First-principles data

| formula | symmetry | system | method | result |
|---|---|---|---|---|
| TaSnPt2Te8 | P2/m | +1.5% biaxial strain in the (001) plane | r2SCAN+D3(BJ) | longest distance from Sn to its first shell of neighbours 2.974 Å; strain normal to the (001) plane -1.170 % |
| Ag5CuSn2 | #6 | -1.5% uniaxial deformation along [100] | PBE | longest distance from Sn to its first shell of neighbours 3.127 Å; mean transverse strain 0.577 % |
| ordered PdSn0.5Ge0.5 | #31 | -2% uniaxial deformation along [100] | r²SCAN | longest distance from Sn to its first shell of neighbours 3.129 Å; mean transverse strain 0.830 % |
| TiSn3Se8 | #10 | biaxially strained by +1.5% in the (100) plane | r2SCAN+D3(BJ) | longest distance from Sn to its first shell of neighbours 2.728 Å; strain normal to the (100) plane -1.659 % |
| ordered Sn0.125Si0.375Ge0.5 | #25 | biaxially strained by +1% in the (001) plane | PBE | longest distance from Sn to its first shell of neighbours 2.654 Å; strain normal to the (001) plane -0.751 % |
| Sn2GeSi3N8 | #6 | biaxially strained by -2% in the (001) plane | PBEsol | longest distance from Sn to its first shell of neighbours 2.079 Å; strain normal to the (001) plane 1.464 % |
| In3AuSn | #8 | biaxially strained by -2.4% in the (001) plane | PBEsol | longest distance from Sn to its first shell of neighbours 3.413 Å |
| SnGe | Pmma | +1.6% uniaxial strain along [100] | PBEsol | longest distance from Sn to its first shell of neighbours 2.785 Å; mean transverse strain -0.417 % |
| PtCu3Sn4 | #10 | biaxially strained by +2% in the (010) plane | PBE | longest distance from Sn to its first shell of neighbours 2.792 Å; strain normal to the (010) plane -2.317 % |
| GePb3C3Sn | Pmm2 | -2.25% uniaxial strain along [100] | r²SCAN | longest distance from Sn to its first shell of neighbours 2.234 Å; mean transverse strain 0.639 % |
| Pt3Zn3Sn2 | #25 | biaxially strained by -2% in the (010) plane | PBEsol | longest distance from Sn to its first shell of neighbours 3.226 Å; strain normal to the (010) plane 2.840 % |
| ordered Sn0.3Ge0.4Si0.3 | #8 | biaxially strained by -2% in the (001) plane | r²SCAN | longest distance from Sn to its first shell of neighbours 2.771 Å; strain normal to the (001) plane 1.308 % |